DFT results

According to DFT (PBE), BaB8C (P4/mmm) has an atomic volume of 10.9 Å3/atom.
At the r2SCAN meta-GGA level, BaMn4GeSe3 (Amm2) shows an atomic volume of 28.6 Å3/atom.
At the DFT (PBE) level, Sr2MnWO6 (P21/c) shows an enthalpy of formation of -2.46 eV/atom.
According to r2SCAN meta-GGA, Ca2EuSbO6 (R3) has a calculated E_gap of 0.71 eV.
According to r2SCAN meta-GGA, NdPt2Pb (P63/mmc) (remark: 4f moments left out) has a magnetization M of 0.00 μ_B/atom.
According to HSE06 hybrid DFT, BaAl2Te4 (P4/nbm) has a calculated minimum direct energy gap of 2.33 eV.
According to r2SCAN meta-GGA, Ti2Cd5Al2B2 (P-6m2) has a mass density of 6.58 g cm⁻³, a cohesive energy E_c of 3.47 eV/atom and a density of states at the Fermi energy of 0.174 per eV per atom.
At the r2SCAN meta-GGA level, Cs2NaAsO4 (P21/m) shows an enthalpy of formation of -1.88 eV/atom.
At the DFT (PBE) level, CsCl-type PuRu (Pm-3m) shows a highest magnetic moment on any atom of 4.59 μB, a saturation magnetic polarisation J_s of 1.32 T, an absolute DOS spin polarization at E_F of 82 % and a FM stabilisation energy against the most favourable competing order of 60 meV per magnetic atom.
According to r2SCAN meta-GGA, KCuSe (P4/nmm) (no spin) has a mass density of 4.41 g cm⁻³ and a cohesive energy E_c of 3.15 eV/atom.
According to r2SCAN+rVV10, AuTeI (P21/c) has an enthalpy of formation of -0.13 eV/atom.
At the r2SCAN meta-GGA level, Sr2CoB2O7 (P-421m) shows an atomic volume of 11.8 Å3/atom.